Computed values

At the HSE06 hybrid DFT level, CaCoSb2 [P4/nmm, No. 129] (at 6 GPa) shows an electronic DOS in a window of about ±0.2 eV centered on the Fermi energy of 0.279 states/eV per atom, a spin polarization near E_F of 21.78 % and a highest spin magnetic moment among all atomic sites of 1.838 μ_B.
At the MS-B86bl level, ZrVS3Se [Pm, No. 6] shows an electronic DOS in a window of about ±0.2 eV centered on the Fermi energy of 0.312 states/eV per atom, a spin polarization near E_F of 75.78 % and a highest spin magnetic moment among all atomic sites of 1.306 μ_B.